Zn2Fe2LaC (P4/mmm, No. 123) was studied in r2SCAN+rVV10 (remark: doubtful: the run may have ended in a false, metastable or unconverged electronic or spin state), where its near-Fermi-level density of states (DOS, window half-width ≈ 0.2 eV) equals 0.611 states/eV per atom, its spin polarization around the Fermi energy equals -36.29 % and its largest on-site spin moment equals 2.443 μ_B.
Within WC, MoVNb2 (P4/mmm, No. 123) is found to have a near-Fermi-level density of states (DOS, window half-width ≈ 0.2 eV) of 1.167 states/eV per atom and a mean Fermi velocity ⟨vF⟩ of 4.675 10⁵ m/s.
PdFeS2 (P-6m2, No. 187) (lattice parameters set to VPdS2 values) was studied in DFT (r2SCAN), where its near-Fermi-level density of states (DOS, window half-width ≈ 0.2 eV) equals 0.582 states/eV per atom, its mean Fermi velocity ⟨vF⟩ equals 3.769 10⁵ m/s, its spin polarization around the Fermi energy equals 24.93 %, its G_VRH equals 43.58 GPa, its Hill-averaged Young's modulus equals 112.8 GPa and its elastic stiffness c11 equals 124.6 GPa.
Within DFT (PBEsol), Hf2Ga3 (Cmcm) (-0.75% uniaxial strain along [010]) is found to have a near-Fermi-level density of states (DOS, window half-width ≈ 0.2 eV) of 0.369 states/eV per atom and an axial stress under uniaxial loading (tensile positive) of -1.398 GPa.
Within WC, In2PdNi5 (I4/mmm, No. 139) is found to have a near-Fermi-level density of states (DOS, window half-width ≈ 0.2 eV) of 1.006 states/eV per atom, a spin polarization around the Fermi energy of -47.17 % and a largest on-site spin moment of 0.300 μ_B.
Ni7Pt (P-6m2, No. 187) (biaxial ε∥ = +2.4%, (0001) plane) was studied in DFT (r2SCAN), where its near-Fermi-level density of states (DOS, window half-width ≈ 0.2 eV) equals 1.345 states/eV per atom, its spin polarization around the Fermi energy equals -77.71 %, its largest on-site spin moment equals 0.838 μ_B and its average in-plane normal stress (+ tensile, − compressive) equals 6.464 GPa.
CuCo2Nb3 (P4/mmm, No. 123) was studied in BEEF-vdW, where its near-Fermi-level density of states (DOS, window half-width ≈ 0.2 eV) equals 1.059 states/eV per atom.
Within MN15-L, MnMo2S2Se4 (P3m1, No. 156) (remark: not the ground state) is found to have a near-Fermi-level density of states (DOS, window half-width ≈ 0.2 eV) of 0.158 states/eV per atom, a spin polarization around the Fermi energy of 91.19 % and a largest on-site spin moment of 3.952 μ_B.
Within DFT (PBEsol), Co3WMo (Cc, No. 9) is found to have a near-Fermi-level density of states (DOS, window half-width ≈ 0.2 eV) of 0.940 states/eV per atom.
CrCaO2 (P4/mmm, No. 123) (lattice parameters set to CaCuO2 values) was studied in DFT (r2SCAN), where its near-Fermi-level density of states (DOS, window half-width ≈ 0.2 eV) equals 0.469 states/eV per atom, its mean Fermi velocity ⟨vF⟩ equals 2.669 10⁵ m/s, its spin polarization around the Fermi energy equals 71.79 % and its largest on-site spin moment equals 2.855 μ_B.
SnZnTm (P63/mmc, No. 194) (lattice parameters set to TmZnAl values) was studied in hybrid DFT (HSE06), where its near-Fermi-level density of states (DOS, window half-width ≈ 0.2 eV) equals 0.245 states/eV per atom, its spin polarization around the Fermi energy equals -26.89 % and its largest on-site spin moment equals 1.051 μ_B.
Within MS-B86bl, rhombohedral vanadium sesquioxide (biaxial ε∥ = +1%, (11-20) plane) is found to have a near-Fermi-level density of states (DOS, window half-width ≈ 0.2 eV) of 0.354 states/eV per atom, a spin polarization around the Fermi energy of 100 % and a largest on-site spin moment of 1.916 μ_B. Experimentally, unstrained V2O3 (R-3c) has an ordered moment of 1.2 μB (for V).
Within DFT (LDA), BiInAgCo (Pmn21, No. 31) is found to have a near-Fermi-level density of states (DOS, window half-width ≈ 0.2 eV) of 0.556 states/eV per atom.
Al2Au2Ba (P4/nmm, No. 129) (under 0.5 GPa) was studied in MS2, where its near-Fermi-level density of states (DOS, window half-width ≈ 0.2 eV) equals 0.592 states/eV per atom.
Within rev-vdW-DF2, RhIr3Nb4 (Pmmm, No. 47) is found to have a near-Fermi-level density of states (DOS, window half-width ≈ 0.2 eV) of 0.819 states/eV per atom.
Within DFT (r2SCAN), Cu3TaTi2 (Cmmm, No. 65) is found to have a near-Fermi-level density of states (DOS, window half-width ≈ 0.2 eV) of 0.918 states/eV per atom.